crystal & space group & case & theory & remark & result \\
\hline
initially bare TiO2-terminated tetragonal SrTiO3(001) surface with 2 Br in place of each of 2.5 O per nm² & - & reaction O(surface) + Br2(g) → 2 Br(surface) + 1/2 O2(g), 1.21 nm² surface cell & r2SCAN+rVV10 & not checked against measurements; a rebuilt layer, which a real surface needn't reach & cumulative average reaction energy up to this coverage, starting from zero -0.58 eV \\
*MoF6 → *MoF5 + *F on Mo5Si3(110) (Si-terminated) & - & - & r2SCAN+rVV10//rev-vdW-DF2 & this method puts whole depositions too far uphill & energy of reaction with all species adsorbed separately -1.17 eV \\
reaction Ru(acac)2(CO)2(g) + Al(CH3)3(g) → RuAl(s) + 9/4 CHCCCH(g) + 6 CO(g) + 37/4 H2(g) & - & acac: acetylacetonate & RPBE//rev-vdW-DF2 & this method missed its lab check, putting depositions too far uphill & reaction energy (electronic) 16.76 eV; Gibbs reaction energy at 200 °C, all gases at 1 bar each 4.23 eV; Gibbs reaction energy at 300 °C, all gases at 1 bar each 2.11 eV; Gibbs reaction energy at 400 °C, all gases at 1 bar each -0.02 eV \\
isolated Co adatom on Ta(110) with 25% Ni in the top layer & - & - & GGA-PBEsol & the adatom is metastable, as it's lower once it enters or rearranges the surface; the adatom is partly embedded, or the surface buckles under it; functionals disagree on its spin; the added element's arrangement is assumed & shortest distance to an Ni atom at the most stable adsorption site 2.13 Å; vertical adatom height in the most favourable adsorption site, referenced to the clean surface's outermost atom 0.04 Å; Bader charge at the preferred adsorption site -0.80 e; adatom local spin magnetic moment, magnitude, by Hirshfeld analysis at the energetically most favorable site 0.00 μB \\
Re on Ni's site in amorphous Ni60Nb40 & - & mean over sites & RPBE on r2SCAN geometries & the same calculation in r2SCAN missed its lab check; a learned potential made the glass; only 2 sites gave a value; sites were chosen for an easy hop of the host's atom & ΔE_a vs Ni self-diffusion, vacancy hop (barrier difference − binding) -0.06 eV \\
TiSi2 & Fddd, #70 & cadmium diffusion by exchange with a vacancy, Si-site substitutional–vacancy pair, vacancy also on the Si site, a shortest and c longest axis & r²SCAN & not checked against measurements & solute–vacancy binding energy (positive = attractive) 0.58 eV \\
hydroxylated α-Al2O3(0001) surface with 15.3 bridging OH groups per nm² & - & band of the O-H stretch of weakly hydrogen-bonded OH bonded to two Al (mixed with the O-H stretch of hydrogen-bonded OH bonded to two Al; one mode per cell) at the reacting site after the step O-H* + SiH2Cl2 → O-SiH2Cl* + HCl, cell area 1.4 nm² & rev-vdW-DF2 & the product may have lower forms & avg. bond length (stretching bonds) 0.972 Å \\
glassy Al3O3N & - & one Ne atom, at one cell's bottleneck, in a ring of 5 Al, 1 N and 4 O atoms, centred 1.07 Å from the nearest atom of the undisturbed glass, closest contact Ne to Al 2.10 Å & r2SCAN+rVV10 & not checked against measurements; a learned potential made the glass; bonds of the glass change & permeation activation energy E_P (maximum along the most favorable pathway through the glass, measured from the free gas) 3.03 eV; E_a for diffusion (highest transition state on the easiest route through the glass vs. the most stable site) 2.42 eV; ΔE_ZPE for the barrier to permeation 0.04 eV \\
gas-phase ligand exchange Cu(iPr-amd) + SiH(CH3)3 → CuH + Si(CH3)3(N(C(CH3)(NCH(CH3)2))(CH(CH3)2)) & - & iPr-amd: N,N'-diisopropylacetamidinate & transition-state theory with Eckart tunneling on PBE0-D3(BJ)//ωB97X-D3(BJ) & not checked against measurements & log10(k_∞/cm³ molecule⁻¹ s⁻¹) at 100 °C -16.9; log10(k_∞/cm³ molecule⁻¹ s⁻¹) at 200 °C -16.8; log10(k_∞/cm³ molecule⁻¹ s⁻¹) at 300 °C -16.6; log10(k_∞/cm³ molecule⁻¹ s⁻¹) at 400 °C -16.5 \\
gaseous Pt(SiHCl2)(CH3)(cod) & - & cod: 1,5-cyclooctadiene & ωB97X-D3(BJ) & - & μ_tot 6.90 D \\
interstitial H in amorphous In2O3 (in cells of 150 atoms) & - & 150-atom model no. 6 & DD-PBE0 & a learned potential made the glass; not checked against measurements & level depth E_C − ε(+1/-1) with each charge at its own most stable site (charge -1 limited to the hydride form) -1.12 eV; thermodynamic (+1/-1) level measured downwards from the conduction band minimum, with the site optimized separately for each charge state -0.72 eV \\
Ti2AlN & P6_3/mmc, #194 & sodium on the aluminum site (Na(Al)) & r²SCAN & - & atomic magnetic moment of sodium 0 μB; V_rel 7.8 Å³; d_min(Na-Ti) 2.89 Å; d_min(Na-Al) 2.99 Å \\